Calculated properties

The (10-10) surface of ScNi3Ga2 (P63/mmc) (3.5 Å film) was studied in HSE06, where its work function Φ equals 4.33 eV.

a (11-20)-oriented Mn<sub>2</sub>ZnC surface (No. 160) (7.0 Å film) was studied in r2SCAN (remark: doubtful), where its work function Φ equals 4.07 eV.

A (101) film of TaRu5Si4 (about 9 Å thick (on the ordered crystal's own axes)) was studied in MS1, where its work function Φ equals 4.58 eV.

The (001) surface of Ir2Ni (Pnma) (15.8 Å film) was studied in HSE06, where its work function Φ equals 5.13 eV.

Within HSE06, a (110)-oriented AgCu<sub>2</sub> surface (No. 139) (5.7 Å film) is found to have a work function Φ of 4.41 eV.

Within HISS+SOC, a (101)-oriented Pd<sub>3</sub>CuGa<sub>2</sub> surface (No. 123) (11.7 Å film) is found to have a work function Φ of 4.35 eV.

Within vdW-DF3-opt1, a (110)-oriented Ti<sub>2</sub>RuRh surface (No. 225) (6.5 Å film) is found to have a work function Φ of 4.64 eV.

Within HSEsol, a (101)-oriented Rh<sub>3</sub>Si surface (No. 140) (4.3 Å film) is found to have a work function Φ of 4.97 eV.

Within SOGGA, a (010)-oriented Hf<sub>3</sub>Ti<sub>2</sub>In surface (No. 65) (19.8 Å film) is found to have a work function Φ of 4.05 eV.

The (100) surface of Ag5Se2S (Imm2) (6.6 Å film) was studied in r2SCAN (remark: doubtful: the cells may differ in a second way, such as a distortion that only some of them made, so their differences needn't come from the stated change), where its work function Φ equals 5.61 eV.

Within vdW-DF, a (100)-oriented MoIr<sub>8</sub> surface (No. 139) (16.3 Å film) is found to have a work function Φ of 4.51 eV.

a (110)-oriented HfTa<sub>2</sub>Mn<sub>3</sub> surface (No. 123) (4.3 Å film) was studied in r2SCAN, where its work function Φ equals 4.46 eV.

a (11-20)-oriented Ta<sub>2</sub>WN<sub>3</sub> surface (No. 187) (7.3 Å film) was studied in r2SCAN, where its work function Φ equals 4.71 eV.

Within HSEsol, a (001)-oriented BaInSb surface (No. 62) (9.9 Å film) is found to have a work function Φ of 3.36 eV.

The (001) surface of WP4 (C2/c) (10.9 Å film) was studied in r2SCAN, where its work function Φ equals 5.04 eV.

Within PBEsol, a (11-20)-oriented Co<sub>3</sub>PtNi<sub>2</sub> surface (No. 156) (5.1 Å film) is found to have a work function Φ of 4.68 eV.

Within TM, a (100)-oriented Fe<sub>2</sub>PtNi surface (No. 119) (7.3 Å film) is found to have a work function Φ of 4.68 eV.

a (101)-oriented BaFe<sub>2</sub>Si<sub>2</sub> surface (No. 139) (11.4 Å film) was studied in LDA (remark: doubtful), where its work function Φ equals 3.90 eV.

Within HSE06, a (001)-oriented CaLa<sub>2</sub>Zn surface (No. 71) (12.3 Å film) is found to have a work function Φ of 2.52 eV.

a (100)-oriented BaPtIn<sub>3</sub> surface (No. 129) (9.6 Å film) was studied in PBEsol, where its work function Φ equals 3.65 eV.

Within PBEsol, a (100)-oriented Ba<sub>2</sub>Sr<sub>2</sub>Ca<sub>3</sub> surface (No. 2) (7.7 Å film) is found to have a work function Φ of 2.56 eV.

Within PBEsol, a (10-11)-oriented WPd<sub>4</sub> surface (No. 166) (4.8 Å film) is found to have a work function Φ of 4.95 eV.

Within r2SCAN, the (100) surface of BaIrSnGe (P4/nmm) (6.3 Å film) is found to have a work function Φ of 2.80 eV.

The (100) surface of Mg4Zr5 (I4/mmm) (18.8 Å film) was studied in PBEsol, where its work function Φ equals 3.38 eV.

The (311) surface of purple plague (AuAl2) (Fm-3m) (5.4 Å film) was studied in PBEsol+D3, where its work function Φ equals 4.39 eV.

Within r2SCAN, a (110)-oriented CaY<sub>8</sub> surface (No. 139) (15.0 Å film) is found to have a work function Φ of 2.75 eV.

Within HSE06, a (10-10)-oriented LaPdIn surface (No. 189) (6.6 Å film) is found to have a work function Φ of 2.58 eV.

a (10-10)-oriented La<sub>3</sub>Rh<sub>2</sub>AgIn<sub>3</sub> surface (No. 189) (6.5 Å film) was studied in r2SCAN+rVV10, where its work function Φ equals 2.77 eV.

Within r2SCAN, a (001)-oriented NbPtSi surface (No. 62) (7.4 Å film) is found to have a work function Φ of 4.46 eV.

Within r2SCAN, a (11-20)-oriented film of PdAgSn<sub>2</sub> (about 10 Å thick, with Bi for the outermost Sn) is found to have a work function Φ of 4.36 eV.

The point defect Si<sub>Ga</sub> in a sheet of InGaSSe (1 in 9) was studied in SOGGA (remark: doubtful), where its work function Φ equals 4.25 eV.

Within PBEsol, a (010)-oriented ZrTiNbN<sub>3</sub> surface (No. 15) (14.0 Å film) is found to have a work function Φ of 3.05 eV.